Simulation summary

Task: estimate the ωB97X-D3(BJ) result for the gas-phase formation of MoH(O)2Br and AlH2Br from MoO2Br2 and AlH3 via ligand exchange.
Answer: activation entropy ΔS‡ at 298 K and 1 bar for the singlet pathway from isolated reactants -154.8 J/(mol K) and zero-point energy of the singlet transition state relative to the separated reactants 11.9 kJ mol⁻¹

Q: What does ωB97X-D3(BJ) give for the gas-phase formation of TaClF4 and SiCl3F from TaF5 and SiCl4 via ligand exchange?
A: The activation entropy ΔS‡ at 298 K and 1 bar for the singlet pathway from isolated reactants is -165.7 J/(mol K) and the zero-point energy of the singlet transition state relative to the separated reactants is 2.6 kJ mol⁻¹.

Task: estimate the ωB97X-D3(BJ) result for the gas-phase abstraction WO2Cl2 + H → WO2Cl + HCl.
Answer: ΔS‡(298 K, 1 bar) relative to separated reactants on the doublet surface -86.7 J/(mol K) and ΔE_ZPE (doublet TS minus separated reactants) 10.9 kJ mol⁻¹

Q: What does ωB97X-D3(BJ) give for the gas-phase oxidative addition Pt(CH3)2(cod) + CH4 → PtH(CH3)3(cod) (cod: 1,5-cyclooctadiene)?
A: The activation entropy ΔS‡ at 298 K and 1 bar for the singlet pathway from isolated reactants is -146.2 J/(mol K) and the zero-point energy of the singlet transition state relative to the separated reactants is 2.1 kJ mol⁻¹.

Q: What does ωB97X-D3(BJ) give for the gas-phase insertion SiH3N(CH3)2 + SiF2 → CH3N(CH3)SiH2SiHF2?
A: The activation entropy ΔS‡ at 298 K and 1 bar for the singlet pathway from isolated reactants is -172.9 J/(mol K) and the zero-point energy of the singlet transition state relative to the separated reactants is 3.2 kJ mol⁻¹.

Task: estimate the ωB97X-D3(BJ) result for the gas-phase oxidative addition Pt(CH3)2(cod) + CH3OH → PtH(CH3O)(CH3)2(cod) (cod: 1,5-cyclooctadiene).
Answer: activation entropy ΔS‡ at 298 K and 1 bar for the singlet pathway from isolated reactants -146.4 J/(mol K) and zero-point energy of the singlet transition state relative to the separated reactants -7.8 kJ mol⁻¹

Q: What does ωB97X-D3(BJ) give for the gas-phase reaction Al(CH3)3 + cyclo[OSiH2OSiH2OSiH2OSiH2] → Al(OSiH2OSiH2OSiH2OSiH2CH3)(CH3)2 (second reactant: a molecular model of a siloxane ring of four Si; surface modeled: silica)?
A: The activation entropy ΔS‡ at 298 K and 1 bar for the singlet pathway from isolated reactants is -211.9 J/(mol K) and the zero-point energy of the singlet transition state relative to the separated reactants is 11.7 kJ mol⁻¹.

Q: What does ωB97X-D3(BJ) give for Al(C2H5)3 + Si2H6 → Al(C2H5)2(SiH3) + SiH3CH2CH3 (silylation, gas phase)?
A: The activation entropy ΔS‡ at 298 K and 1 bar for the singlet pathway from isolated reactants is -188.6 J/(mol K) and the zero-point energy of the singlet transition state relative to the separated reactants is 13.8 kJ mol⁻¹.

Q: What does ωB97X-D3(BJ) give for the gas-phase reaction WCl5 + Si(CH3)(OSiH3)3 → W(CH3)Cl4 + SiCl(OSiH3)3 (second reactant: a molecular model of a methyl; surface modeled: a low-k organosilicate)?
A: The ΔS‡(298 K, 1 bar) relative to separated reactants on the doublet surface is -209.4 J/(mol K) and the ΔE_ZPE (doublet TS minus separated reactants) is 5.3 kJ mol⁻¹.

Task: estimate the ωB97X-D3(BJ) result for the gas-phase reaction CoCp(CO) + Si(OH)(OSiH3)3 → CoH(OSi(OSiH3)3)Cp(CO) (second reactant: a molecular model of a lone silanol; surface modeled: silica).
Answer: activation entropy ΔS‡ at 298 K and 1 bar for the singlet pathway from isolated reactants -233.6 J/(mol K) and zero-point energy of the singlet transition state relative to the separated reactants -1.3 kJ mol⁻¹

Task: estimate the ωB97X-D3(BJ) result for the gas-phase formation of WHF5 and SiF(CH3)3 from WF6 and SiH(CH3)3 via ligand exchange.
Answer: activation entropy ΔS‡ at 298 K and 1 bar for the singlet pathway from isolated reactants -154.5 J/(mol K) and zero-point energy of the singlet transition state relative to the separated reactants 6.2 kJ mol⁻¹

Q: What does ωB97X-D3(BJ) give for the gas-phase oxidative addition Rh(CH2CHCH2)(CO)2 + H2O → RhH(CH2CHCH2)(OH)(CO)2?
A: The activation entropy ΔS‡ at 298 K and 1 bar for the singlet pathway from isolated reactants is -148.7 J/(mol K) and the zero-point energy of the singlet transition state relative to the separated reactants is -1.5 kJ mol⁻¹.

Task: estimate the ωB97X-D3(BJ) result for the gas-phase formation of SiHCl2I and SiH2ClI from SiHCl3 and SiH2I2 via ligand exchange.
Answer: activation entropy ΔS‡ at 298 K and 1 bar for the singlet pathway from isolated reactants -169.5 J/(mol K) and zero-point energy of the singlet transition state relative to the separated reactants 0.8 kJ mol⁻¹

Task: estimate the ωB97X-D3(BJ) result for the gas-phase abstraction Ir(MeCp)(cod) + H → Ir(cyclo[CH2CH2CHCHCH2CHCHCH])(MeCp) + H2 (cod: 1,5-cyclooctadiene).
Answer: ΔS‡(298 K, 1 bar) relative to separated reactants on the doublet surface -91.5 J/(mol K) and ΔE_ZPE (doublet TS minus separated reactants) -6.8 kJ mol⁻¹

Task: estimate the ωB97X-D3(BJ) result for the gas-phase reaction Si(OCH3)3(CH2CH2CH3) + Si(NH2)4 → Si(NH2)3(NHSi(OCH3)2(CH2CH2CH3)) + CH3OH (second reactant: a molecular model of an amino group; surface modeled: silicon nitride).
Answer: activation entropy ΔS‡ at 298 K and 1 bar for the singlet pathway from isolated reactants -209.7 J/(mol K) and zero-point energy of the singlet transition state relative to the separated reactants -1.8 kJ mol⁻¹

Q: What does ωB97X-D3(BJ) (ωB97X-V for some structures) give for the gas-phase oxidative addition Ru(C6H6) + H2O → RuH(C6H6)(OH)?
A: The entropy of activation at 298 K and 1 bar relative to the separated reactants on the triplet path is -119.0 J/(mol K) and the zero-point correction to the triplet barrier height measured from the separated reactants is -5.2 kJ mol⁻¹.

Task: estimate the ωB97X-D3(BJ) result for the gas-phase oxidative addition Rh(C2H4)Cp + NH3 → RhH(C2H4)(NH2)Cp.
Answer: activation entropy ΔS‡ at 298 K and 1 bar for the singlet pathway from isolated reactants -154.0 J/(mol K) and zero-point energy of the singlet transition state relative to the separated reactants 0.9 kJ mol⁻¹

Q: What does ωB97X-D3(BJ) give for the gas-phase reaction MoOCl4 + Si(OH)(OSiH3)3 → MoO(OH)Cl3 + SiCl(OSiH3)3 (second reactant: a molecular model of a lone silanol; surface modeled: silica)?
A: The activation entropy ΔS‡ at 298 K and 1 bar for the singlet pathway from isolated reactants is -231.1 J/(mol K) and the zero-point energy of the singlet transition state relative to the separated reactants is 6.3 kJ mol⁻¹.

Task: estimate the ωB97X-D3(BJ) result for the gas-phase reaction CH3C(O)OH + cyclo[CH2SiH2CH2SiH2] → CH3SiH2CH2SiH2OC(CH3)O (second reactant: a molecular model of a carbosilane ring of two Si; surface modeled: a low-k organosilicate).
Answer: activation entropy ΔS‡ at 298 K and 1 bar for the singlet pathway from isolated reactants -180.1 J/(mol K) and zero-point energy of the singlet transition state relative to the separated reactants -2.8 kJ mol⁻¹

Q: What does ωB97X-D3(BJ) give for the gas-phase reaction MoO2Br2 + Si(NH2)(OSiH3)3 → MoO(NHSi(OSiH3)3)(OH)Br2 (second reactant: a molecular model of an amino group on oxide; surface modeled: silicon oxynitride) (remark: another of the model's groups binds in the highest saddle, which may lie too low)?
A: The activation entropy ΔS‡ at 298 K and 1 bar for the singlet pathway from isolated reactants is -233.5 J/(mol K) and the zero-point energy of the singlet transition state relative to the separated reactants is -2.6 kJ mol⁻¹.

Q: What does ωB97X-D3(BJ) give for CrO2Cl2 + Si2H6 → CrO2(SiH3)Cl + SiH3Cl (silylation, gas phase)?
A: The activation entropy ΔS‡ at 298 K and 1 bar for the singlet pathway from isolated reactants is -170.7 J/(mol K) and the zero-point energy of the singlet transition state relative to the separated reactants is 7.6 kJ mol⁻¹.

Task: estimate the ωB97X-D3(BJ) result for the gas-phase oxidative addition WCp2 + H2O → WHCp2(OH).
Answer: activation entropy ΔS‡ at 298 K and 1 bar for the singlet pathway from isolated reactants -169.3 J/(mol K) and zero-point energy of the singlet transition state relative to the separated reactants 3.0 kJ mol⁻¹

Task: estimate the ωB97X-D3(BJ) result for the gas-phase protolysis WF6 + HI → WF5I + HF.
Answer: activation entropy ΔS‡ at 298 K and 1 bar for the singlet pathway from isolated reactants -129.1 J/(mol K) and zero-point energy of the singlet transition state relative to the separated reactants 1.1 kJ mol⁻¹

Task: estimate the ωB97X-D3(BJ) result for the gas-phase abstraction Ru(dmpd)2 + CH3 → Ru(CH3C(CH2)CHC(CH2)CH2)(dmpd) + CH4 (dmpd: 2,4-dimethylpentadienyl).
Answer: ΔS‡(298 K, 1 bar) relative to separated reactants on the doublet surface -127.0 J/(mol K) and ΔE_ZPE (doublet TS minus separated reactants) -3.7 kJ mol⁻¹

Task: estimate the ωB97X-D3(BJ) result for the gas-phase reaction HfI4 + Si(NH2)(OSiH3)3 → Hf(NH2)I3 + SiI(OSiH3)3 (second reactant: a molecular model of an amino group on oxide; surface modeled: silicon oxynitride) (remark: another of the model's groups binds in the highest saddle, which may lie too low).
Answer: activation entropy ΔS‡ at 298 K and 1 bar for the singlet pathway from isolated reactants -238.5 J/(mol K) and zero-point energy of the singlet transition state relative to the separated reactants 10.7 kJ mol⁻¹

Task: estimate the ωB97X-D3(BJ) result for the oxidative addition reaction RhCl(PF3)2 + SiH2Cl2 → Rh(SiH2Cl)Cl2(PF3)2 in the gas phase.
Answer: activation entropy ΔS‡ at 298 K and 1 bar for the singlet pathway from isolated reactants -188.8 J/(mol K) and zero-point energy of the singlet transition state relative to the separated reactants 2.2 kJ mol⁻¹

Q: What does ωB97X-D3(BJ) give for the gas-phase ligand exchange Mo((CH3)3CN)2(N(CH3)2)2 + Si2H6 → MoH((CH3)3CN)2(N(CH3)2) + CH3N(CH3)SiH2SiH3?
A: The activation entropy ΔS‡ at 298 K and 1 bar for the singlet pathway from isolated reactants is -215.1 J/(mol K) and the zero-point energy of the singlet transition state relative to the separated reactants is 12.4 kJ mol⁻¹.

Q: What does ωB97X-D3(BJ) give for the gas-phase reaction Si(CH3)3(OCH3) + SiH(NH2)3 → SiH(CH3)3 + Si(NH2)3(OCH3) (second reactant: a molecular model of a hydride on nitride; surface modeled: silicon nitride)?
A: The activation entropy ΔS‡ at 298 K and 1 bar for the singlet pathway from isolated reactants is -200.6 J/(mol K) and the zero-point energy of the singlet transition state relative to the separated reactants is 9.7 kJ mol⁻¹.

Task: estimate the ωB97X-D3(BJ) result for the gas-phase oxidative addition Ir(EtCp) + HI → IrH(EtCp)I.
Answer: entropy of activation at 298 K and 1 bar relative to the separated reactants on the triplet path -134.9 J/(mol K) and zero-point correction to the triplet barrier height measured from the separated reactants 2.1 kJ mol⁻¹

Q: What does ωB97X-D3(BJ) give for the gas-phase reaction Mo(MeCp)(CO)2(NO) + Si(OH)4 → Mo(OSi(OH)3)(CO)2(NO) + MeCpH (second reactant: a molecular model of a silanol, in a model with no Si-H; surface modeled: silica; MeCpH: 1-methylcyclopentadiene) (remark: another of the model's groups binds in the highest saddle, which may lie too low)?
A: The activation entropy ΔS‡ at 298 K and 1 bar for the singlet pathway from isolated reactants is -199.8 J/(mol K) and the zero-point energy of the singlet transition state relative to the separated reactants is -9.0 kJ mol⁻¹.

Task: estimate the ωB97X-D3(BJ) result for the gas-phase formation of VO(CH3)Cl2 and Al(CH3)2Cl from VOCl3 and Al(CH3)3 via ligand exchange.
Answer: activation entropy ΔS‡ at 298 K and 1 bar for the singlet pathway from isolated reactants -194.5 J/(mol K) and zero-point energy of the singlet transition state relative to the separated reactants 10.4 kJ mol⁻¹

Q: What does ωB97X-D3(BJ) give for the gas-phase protolysis Rh(cod)Cp + HI → Rh(cod)I + CpH (cod: 1,5-cyclooctadiene)?
A: The activation entropy ΔS‡ at 298 K and 1 bar for the singlet pathway from isolated reactants is -154.0 J/(mol K) and the zero-point energy of the singlet transition state relative to the separated reactants is 0.7 kJ mol⁻¹.